{"formula": "Au4Ba3Pt2", "sg": "C2/m", "xc": "DFT (r2SCAN)", "Ba 5d contribution to N(EF) in states per eV per Ba atom": 0.29, "Pt 5d contribution to N(EF) in states per eV per Pt atom": 0.28, "Au 5d contribution to N(EF) in states per eV per Au atom": 0.086}
{"formula": "Ca8Ag2Sn", "sg": "C2/m", "xc": "DFT (r2SCAN)", "Ca 3d contribution to N(EF) in states per eV per Ca atom": 0.48, "Ag 4d contribution to N(EF) in states per eV per Ag atom": 0.022, "Sn 5s contribution to N(EF) in states per eV per Sn atom": 0.010, "Sn 5p contribution to N(EF) in states per eV per Sn atom": 0.30}
{"formula": "Mn3V13", "sg": "Amm2", "xc": "DFT (r2SCAN)", "V 3d contribution to N(EF) in states per eV per V atom": 0.83, "Mn 3d contribution to N(EF) in states per eV per Mn atom": 0.62}
{"formula": "Ba2IrRh", "sg": "R3m", "xc": "r²SCAN+rVV10", "Ba 5d contribution to N(EF) in states per eV per Ba atom": 0.37, "Rh 4d contribution to N(EF) in states per eV per Rh atom": 0.99, "Ir 5d contribution to N(EF) in states per eV per Ir atom": 1.05}
{"formula": "CuNbPtRh", "sg": "I-4m2", "xc": "DFT (r2SCAN)", "Nb 4d contribution to N(EF) in states per eV per Nb atom": 0.63, "Rh 4d contribution to N(EF) in states per eV per Rh atom": 0.35, "Pt 5d contribution to N(EF) in states per eV per Pt atom": 0.19, "Cu 3d contribution to N(EF) in states per eV per Cu atom": 0.12}
{"formula": "Cr4RuTa5", "sg": "P4/mmm", "xc": "DFT (r2SCAN)", "Ta 5d contribution to N(EF) in states per eV per Ta atom": 0.31, "Cr 3d contribution to N(EF) in states per eV per Cr atom": 0.79, "Ru 4d contribution to N(EF) in states per eV per Ru atom": 0.23}
{"formula": "FORu", "sg": "P21/c", "xc": "DFT (r2SCAN)", "Ru 4d contribution to N(EF) in states per eV per Ru atom": 0.54, "O 2p contribution to N(EF) in states per eV per O atom": 0.18, "F 2p contribution to N(EF) in states per eV per F atom": 0.033}
{"formula": "AgNiPt6", "sg": "P4/mmm", "xc": "DFT (r2SCAN)", "Ni 3d contribution to N(EF) in states per eV per Ni atom": 1.17, "Pt 5d contribution to N(EF) in states per eV per Pt atom": 0.84, "Ag 4d contribution to N(EF) in states per eV per Ag atom": 0.089}
{"formula": "YMgZr2", "sg": "P4mm", "xc": "DFT (r2SCAN)", "Y 4d contribution to N(EF) in states per eV per Y atom": 1.24, "Zr 4d contribution to N(EF) in states per eV per Zr atom": 1.00}
{"formula": "Al3IrY4", "sg": "Pmm2", "xc": "DFT (r2SCAN)", "Y 4d contribution to N(EF) in states per eV per Y atom": 0.87, "Ir 5d contribution to N(EF) in states per eV per Ir atom": 0.35, "Al 3p contribution to N(EF) in states per eV per Al atom": 0.42}
{"formula": "Ti5Zr", "sg": "P-62m", "xc": "DFT (r2SCAN)", "Zr 4d contribution to N(EF) in states per eV per Zr atom": 0.49, "Ti 3d contribution to N(EF) in states per eV per Ti atom": 0.92}
{"formula": "B2V2Zr", "sg": "I4/mmm", "xc": "DFT (r2SCAN)", "Zr 4d contribution to N(EF) in states per eV per Zr atom": 0.28, "V 3d contribution to N(EF) in states per eV per V atom": 0.72, "B 2p contribution to N(EF) in states per eV per B atom": 0.14}
{"formula": "Hf3Mn8Mo", "sg": "P1", "xc": "DFT (r2SCAN)", "Hf 5d contribution to N(EF) in states per eV per Hf atom": 0.70, "Mo 4d contribution to N(EF) in states per eV per Mo atom": 1.16, "Mn 3d contribution to N(EF) in states per eV per Mn atom": 0.56}
{"formula": "Ba4IPt2", "sg": "R-3m", "xc": "r²SCAN+rVV10", "Ba 5d contribution to N(EF) in states per eV per Ba atom": 0.55, "Pt 5d contribution to N(EF) in states per eV per Pt atom": 0.032, "I 5p contribution to N(EF) in states per eV per I atom": 0.042}
{"formula": "AgZn8Ga2", "sg": "C2/m", "xc": "DFT (r2SCAN)", "Ag 4d contribution to N(EF) in states per eV per Ag atom": 0.031, "Zn 3d contribution to N(EF) in states per eV per Zn atom": 0.006, "Ga 4s contribution to N(EF) in states per eV per Ga atom": 0.052, "Ga 4p contribution to N(EF) in states per eV per Ga atom": 0.34}
{"formula": "Au4Ba2BiGe3", "sg": "P-4m2", "xc": "DFT (r2SCAN)", "Ba 5d contribution to N(EF) in states per eV per Ba atom": 0.42, "Au 5d contribution to N(EF) in states per eV per Au atom": 0.14, "Ge 4s contribution to N(EF) in states per eV per Ge atom": 0.061, "Ge 4p contribution to N(EF) in states per eV per Ge atom": 0.64, "Bi 6s contribution to N(EF) in states per eV per Bi atom": 0.055, "Bi 6p contribution to N(EF) in states per eV per Bi atom": 0.48}
{"formula": "Ca2Pd6Ge", "sg": "R-3m", "xc": "DFT (r2SCAN)", "Ca 3d contribution to N(EF) in states per eV per Ca atom": 0.10, "Pd 4d contribution to N(EF) in states per eV per Pd atom": 0.13, "Ge 4s contribution to N(EF) in states per eV per Ge atom": 0.027, "Ge 4p contribution to N(EF) in states per eV per Ge atom": 0.40}
{"formula": "Au5Ga", "sg": "P21/m", "xc": "DFT (r2SCAN)", "Au 5d contribution to N(EF) in states per eV per Au atom": 0.078, "Ga 4s contribution to N(EF) in states per eV per Ga atom": 0.12, "Ga 4p contribution to N(EF) in states per eV per Ga atom": 0.36}
{"formula": "Ir3La2Sb4", "sg": "Pnma", "xc": "DFT (r2SCAN)", "La 5d contribution to N(EF) in states per eV per La atom": 0.60, "La 4f contribution to N(EF) in states per eV per La atom": 0.13, "Ir 5d contribution to N(EF) in states per eV per Ir atom": 0.57, "Sb 5s contribution to N(EF) in states per eV per Sb atom": 0.040, "Sb 5p contribution to N(EF) in states per eV per Sb atom": 0.38}
{"formula": "CuPd6Pt2", "sg": "C2/m", "xc": "DFT (r2SCAN)", "Pd 4d contribution to N(EF) in states per eV per Pd atom": 1.19, "Pt 5d contribution to N(EF) in states per eV per Pt atom": 1.28, "Cu 3d contribution to N(EF) in states per eV per Cu atom": 0.52}
{"formula": "Fe5Ni6Zn", "sg": "Immm", "xc": "DFT (r2SCAN)", "Fe 3d contribution to N(EF) in states per eV per Fe atom": 0.65, "Ni 3d contribution to N(EF) in states per eV per Ni atom": 0.38, "Zn 3d contribution to N(EF) in states per eV per Zn atom": 0.019}
{"formula": "YNi5Ge3", "sg": "Pnma", "xc": "DFT (r2SCAN)", "Y 4d contribution to N(EF) in states per eV per Y atom": 0.52, "Ni 3d contribution to N(EF) in states per eV per Ni atom": 0.48, "Ge 4s contribution to N(EF) in states per eV per Ge atom": 0.021, "Ge 4p contribution to N(EF) in states per eV per Ge atom": 0.30}
{"formula": "Sr2Pd2Ge", "sg": "Fdd2", "xc": "DFT (r2SCAN)", "Sr 4d contribution to N(EF) in states per eV per Sr atom": 0.10, "Pd 4d contribution to N(EF) in states per eV per Pd atom": 0.038, "Ge 4s contribution to N(EF) in states per eV per Ge atom": 0.008, "Ge 4p contribution to N(EF) in states per eV per Ge atom": 0.10}
{"formula": "Nb2S4Se2Ta", "sg": "P3m1", "xc": "r²SCAN+rVV10", "Ta 5d contribution to N(EF) in states per eV per Ta atom": 0.75, "Nb 4d contribution to N(EF) in states per eV per Nb atom": 1.14, "Se 4p contribution to N(EF) in states per eV per Se atom": 0.13, "S 3p contribution to N(EF) in states per eV per S atom": 0.13}